DFT results

Crystal & Symmetry & System & Method & Result \\
\hline
orthorhombic SnZnMg₂F₈ & Cmmm & 119Sn Mössbauer spectroscopy & r²SCAN & δ_IS (Sn, rel. to CaSnO₃ or SnO₂) 4.58 mm/s; ΔE_Q(Sn) -0.38 mm/s; V_zz(Sn) 4.60 ×10²¹ V/m²; Sn quadrupolar asymmetry parameter η_Q 0.20 \\
monoclinic C₁₈H₂₆N₂Se₂Sn & C2 & 119Sn Mössbauer spectroscopy & r2SCAN+rVV10 & δ_IS (Sn, rel. to CaSnO₃ or SnO₂) 1.88 mm/s; ΔE_Q(Sn) 2.87 mm/s; V_zz(Sn) -33.6 ×10²¹ V/m²; Sn quadrupolar asymmetry parameter η_Q 0.44 \\
cubic Sn₂Sr₆NSe & Fm3̄m & 119Sn Mössbauer spectroscopy & r2SCAN+rVV10 & δ_IS (Sn, rel. to CaSnO₃ or SnO₂) 1.93 mm/s; ΔE_Q(Sn) 0.00 mm/s \\
orthorhombic SnAu & Pnma & 119Sn Mössbauer spectroscopy & r²SCAN & δ_IS (Sn, rel. to CaSnO₃ or SnO₂) 2.45 mm/s; ΔE_Q(Sn) 0.59 mm/s; V_zz(Sn) -6.45 ×10²¹ V/m²; Sn quadrupolar asymmetry parameter η_Q 0.78 \\
hexagonal SnGaSc₄N₂ & P6̄m2 & 119Sn Mössbauer spectroscopy & r²SCAN & δ_IS (Sn, rel. to CaSnO₃ or SnO₂) 2.13 mm/s; ΔE_Q(Sn) 2.72 mm/s; V_zz(Sn) -32.8 ×10²¹ V/m²; Sn quadrupolar asymmetry parameter η_Q 0.00 \\
Rh4Zn2AlSn & P4/mmm & 119Sn Mössbauer spectrum & r²SCAN & δ_IS (Sn, rel. to CaSnO₃ or SnO₂) 1.24 mm/s; ΔE_Q(Sn) -0.06 mm/s; V_zz(Sn) 0.75 ×10²¹ V/m²; Sn quadrupolar asymmetry parameter η_Q 0.00 \\
tetragonal SnZrHf₂ & P4/mmm & 119Sn Mössbauer spectroscopy & r²SCAN & δ_IS (Sn, rel. to CaSnO₃ or SnO₂) 1.40 mm/s; ΔE_Q(Sn) -0.12 mm/s; V_zz(Sn) 1.46 ×10²¹ V/m²; Sn quadrupolar asymmetry parameter η_Q 0.00 \\
InGaSn & I4mm & 119Sn Mössbauer spectrum & r²SCAN & δ_IS (Sn, rel. to CaSnO₃ or SnO₂) 2.81 mm/s; ΔE_Q(Sn) 0.31 mm/s; V_zz(Sn) -3.76 ×10²¹ V/m²; Sn quadrupolar asymmetry parameter η_Q 0.00 \\
CuHfSnS4 & Imma & 119Sn Mössbauer spectrum & r²SCAN & δ_IS (Sn, rel. to CaSnO₃ or SnO₂) 2.58 mm/s; ΔE_Q(Sn) -0.22 mm/s; V_zz(Sn) 2.63 ×10²¹ V/m²; Sn quadrupolar asymmetry parameter η_Q 0.31 \\
Au2SnTe & P21/m & 119Sn Mössbauer spectrum & r2SCAN+rVV10 & δ_IS (Sn, rel. to CaSnO₃ or SnO₂) 2.36 mm/s; ΔE_Q(Sn) -1.41 mm/s; V_zz(Sn) 16.2 ×10²¹ V/m²; Sn quadrupolar asymmetry parameter η_Q 0.57 \\
hexagonal SnRhTb & P6̄2m & 119Sn Mössbauer spectroscopy & r²SCAN & δ_IS (Sn, rel. to CaSnO₃ or SnO₂) 1.71 mm/s; ΔE_Q(Sn) 0.59 mm/s; V_zz(Sn) -7.08 ×10²¹ V/m²; Sn quadrupolar asymmetry parameter η_Q 0.23 \\
orthorhombic SnTi₂Hf₃ & Cmmm & 119Sn Mössbauer spectroscopy & r²SCAN & δ_IS (Sn, rel. to CaSnO₃ or SnO₂) 1.48 mm/s; ΔE_Q(Sn) 0.48 mm/s; V_zz(Sn) -5.18 ×10²¹ V/m²; Sn quadrupolar asymmetry parameter η_Q 0.88 \\
monoclinic C₉H₁₃N₃OSSn & P2₁ & 119Sn Mössbauer spectroscopy & r2SCAN+rVV10 & δ_IS (Sn, rel. to CaSnO₃ or SnO₂) 1.40 mm/s; ΔE_Q(Sn) -3.98 mm/s; V_zz(Sn) 48.0 ×10²¹ V/m²; Sn quadrupolar asymmetry parameter η_Q 0.04 \\
tetragonal SnAgSr₂ & P4/mmm & 119Sn Mössbauer spectroscopy & r²SCAN & δ_IS (Sn, rel. to CaSnO₃ or SnO₂) 2.23 mm/s; ΔE_Q(Sn) 1.72 mm/s; V_zz(Sn) -20.8 ×10²¹ V/m²; Sn quadrupolar asymmetry parameter η_Q 0.00 \\
cubic Sn₁₂Pd₄La & Im3̄ & 119Sn Mössbauer spectroscopy & r²SCAN & δ_IS (Sn, rel. to CaSnO₃ or SnO₂) 2.22 mm/s; ΔE_Q(Sn) -0.85 mm/s; V_zz(Sn) 9.96 ×10²¹ V/m²; Sn quadrupolar asymmetry parameter η_Q 0.43 \\
orthorhombic Sn₂InPd₂RhY₃ & Amm2 & 119Sn Mössbauer spectroscopy & r²SCAN & δ_IS (Sn, rel. to CaSnO₃ or SnO₂) 1.69 mm/s; ΔE_Q(Sn) 0.44 mm/s; V_zz(Sn) -5.20 ×10²¹ V/m²; Sn quadrupolar asymmetry parameter η_Q 0.35 \\
orthorhombic Sn₂Al₂Y₃ & Immm & 119Sn Mössbauer spectroscopy & r²SCAN & δ_IS (Sn, rel. to CaSnO₃ or SnO₂) 1.76 mm/s; ΔE_Q(Sn) -0.64 mm/s; V_zz(Sn) 6.71 ×10²¹ V/m²; Sn quadrupolar asymmetry parameter η_Q 0.97 \\
orthorhombic SnCu₃F₈ & C222 & 119Sn Mössbauer spectroscopy & r²SCAN & δ_IS (Sn, rel. to CaSnO₃ or SnO₂) -0.15 mm/s; ΔE_Q(Sn) 0.36 mm/s; V_zz(Sn) -4.37 ×10²¹ V/m²; Sn quadrupolar asymmetry parameter η_Q 0.21 \\
tetragonal SnLa₄Te₃ & I4/mmm & 119Sn Mössbauer spectroscopy & r2SCAN+rVV10 & δ_IS (Sn, rel. to CaSnO₃ or SnO₂) 1.97 mm/s; ΔE_Q(Sn) 0.31 mm/s; V_zz(Sn) -3.76 ×10²¹ V/m²; Sn quadrupolar asymmetry parameter η_Q 0.00 \\
cubic SnRhFeTi & F4̄3m & 119Sn Mössbauer spectroscopy & r²SCAN & δ_IS (Sn, rel. to CaSnO₃ or SnO₂) 1.22 mm/s; ΔE_Q(Sn) -0.05 mm/s; V_zz(Sn) 0.62 ×10²¹ V/m²; Sn quadrupolar asymmetry parameter η_Q 0.00 \\
SrCu2Sn2 & C2/m & 119Sn Mössbauer spectrum & r²SCAN & δ_IS (Sn, rel. to CaSnO₃ or SnO₂) 1.97 mm/s; ΔE_Q(Sn) 1.91 mm/s; V_zz(Sn) -20.4 ×10²¹ V/m²; Sn quadrupolar asymmetry parameter η_Q 0.91 \\
BaZnSn2Se6 & C2/c & 119Sn Mössbauer spectrum & r2SCAN+rVV10 & δ_IS (Sn, rel. to CaSnO₃ or SnO₂) 1.70 mm/s; ΔE_Q(Sn) -1.32 mm/s; V_zz(Sn) 14.7 ×10²¹ V/m²; Sn quadrupolar asymmetry parameter η_Q 0.74 \\
monoclinic SnCoLa₂O₆ & C2/m & 119Sn Mössbauer spectroscopy & r²SCAN & δ_IS (Sn, rel. to CaSnO₃ or SnO₂) 0.18 mm/s; ΔE_Q(Sn) 0.18 mm/s; V_zz(Sn) -1.99 ×10²¹ V/m²; Sn quadrupolar asymmetry parameter η_Q 0.74 \\
orthorhombic Sn₂AlLa₂ & Immm & 119Sn Mössbauer spectroscopy & r²SCAN & δ_IS (Sn, rel. to CaSnO₃ or SnO₂) 1.98 mm/s; ΔE_Q(Sn) 1.87 mm/s; V_zz(Sn) -19.9 ×10²¹ V/m²; Sn quadrupolar asymmetry parameter η_Q 0.93 \\
tetragonal SnRhNiTi & I4̄m2 & 119Sn Mössbauer spectroscopy & r²SCAN & δ_IS (Sn, rel. to CaSnO₃ or SnO₂) 1.27 mm/s; ΔE_Q(Sn) -0.62 mm/s; V_zz(Sn) 7.44 ×10²¹ V/m²; Sn quadrupolar asymmetry parameter η_Q 0.00 \\
rhombohedral SnIn₆Br₈ & R3̄ & 119Sn Mössbauer spectroscopy & r2SCAN+rVV10 & δ_IS (Sn, rel. to CaSnO₃ or SnO₂) 4.17 mm/s; ΔE_Q(Sn) -0.09 mm/s; V_zz(Sn) 1.12 ×10²¹ V/m²; Sn quadrupolar asymmetry parameter η_Q 0.00 \\
trigonal SnKCsF₆ & P312 & 119Sn Mössbauer spectroscopy & r²SCAN & δ_IS (Sn, rel. to CaSnO₃ or SnO₂) -0.26 mm/s; ΔE_Q(Sn) -0.15 mm/s; V_zz(Sn) 1.79 ×10²¹ V/m²; Sn quadrupolar asymmetry parameter η_Q 0.00 \\
orthorhombic Sc₄SnCBi & Cmcm & 119Sn Mössbauer spectroscopy & r²SCAN & δ_IS (Sn, rel. to CaSnO₃ or SnO₂) 1.75 mm/s; ΔE_Q(Sn) 0.38 mm/s; V_zz(Sn) -4.56 ×10²¹ V/m²; Sn quadrupolar asymmetry parameter η_Q 0.02 \\
orthorhombic SnY₃Se₂ & Immm & 119Sn Mössbauer spectroscopy & r2SCAN+rVV10 & δ_IS (Sn, rel. to CaSnO₃ or SnO₂) 1.87 mm/s; ΔE_Q(Sn) -0.15 mm/s; V_zz(Sn) 1.79 ×10²¹ V/m²; Sn quadrupolar asymmetry parameter η_Q 0.36 \\
monoclinic Sn₂Ba₃Sb₂ & C2/m & 119Sn Mössbauer spectroscopy & r2SCAN+rVV10 & δ_IS (Sn, rel. to CaSnO₃ or SnO₂) 2.20 mm/s; ΔE_Q(Sn) 1.10 mm/s; V_zz(Sn) -12.9 ×10²¹ V/m²; Sn quadrupolar asymmetry parameter η_Q 0.43 \\
tetragonal SnPd₅Li₂ & I4/mmm & 119Sn Mössbauer spectroscopy & r²SCAN & δ_IS (Sn, rel. to CaSnO₃ or SnO₂) 1.49 mm/s; ΔE_Q(Sn) -0.24 mm/s; V_zz(Sn) 2.91 ×10²¹ V/m²; Sn quadrupolar asymmetry parameter η_Q 0.00 \\
rhombohedral SnGaPd₄Mn₂ & R3̄m & 119Sn Mössbauer spectroscopy & r²SCAN & δ_IS (Sn, rel. to CaSnO₃ or SnO₂) 1.37 mm/s; ΔE_Q(Sn) 0.08 mm/s; V_zz(Sn) -0.94 ×10²¹ V/m²; Sn quadrupolar asymmetry parameter η_Q 0.00 \\